compound & system & functional & remark & internal bias voltage at zero displacement field (top minus bottom electron barrier height) [V] \\
\hline
short-circuited Ru(0001)/ZrO$_2$(111)/Ru(0001) capacitor with a polar Pca2_1 film & 6 cation planes thick, hcp Ru strained to fit the film, abrupt single-domain model, polarization counted from cubic fluorite, with 1 O removed for each outermost cation at its top interface & r2SCAN+rVV10 & not checked against measurements; such voltages were far off in lab checks, mostly with the wrong sign & -0.35 \\
short-circuited W(110)/Hf$_{0.5}$Zr$_{0.5}$O$_2$(001)/W(110) capacitor with a polar Pca2_1 film & 8 cation planes thick, ordered alloy, bcc W strained to fit the film, abrupt single-domain model, polarization counted from cubic fluorite, with Ta in place of all the outermost cations and 1/2 O added for each outermost cation at its top interface & PBEsol on r2SCAN+rVV10 geometries & not checked against measurements; such voltages were far off in lab checks, mostly with the wrong sign & -0.08 \\
a shorted capacitor of polar (Pca21) Hf0.5Zr0.5O2 (001) on Ti-ended TiN(111) and under Nb-ended NbN(111) & 8 cation planes thick, ordered alloy, rock-salt TiN and rock-salt NbN strained to fit the film, abrupt single-domain model, polarization counted from cubic fluorite & r2SCAN+rVV10 & not checked against measurements; an electrode reconstructed; electrons in the film probably pin an interface's barrier; such voltages were far off in lab checks, mostly with the wrong sign & 0.04 \\
CoSi$_2$(001)/Pca2_1-Hf$_{0.5}$Zr$_{0.5}$O$_2$(001)/CoSi$_2$(001) junction in short circuit with Si termination of both electrodes & 8 cation planes thick, ordered alloy, fluorite-type CoSi2 strained to fit the film, abrupt single-domain model, polarization counted from cubic fluorite, with 1/2 O added for each outermost cation at its top interface & RPBE on r2SCAN+rVV10 geometries & not checked against measurements; the electrode is strained by up to 5.1%; such voltages were far off in lab checks, mostly with the wrong sign & 0.24 \\
a shorted capacitor of polar (Pca21) Hf0.5Zr0.5O2 (001) between Ti-ended TiN(111) electrodes & 8 cation planes thick, ordered alloy, rock-salt TiN strained to fit the film, abrupt single-domain model, polarization counted from cubic fluorite, with 1 O removed for each outermost cation at its top interface & RPBE on r2SCAN+rVV10 geometries & not checked against measurements; a band edge is near the Fermi level in r2SCAN+rVV10, so carriers may spill into the film; electrons in the film probably pin an interface's barrier; such voltages were far off in lab checks, mostly with the wrong sign & 0.00 \\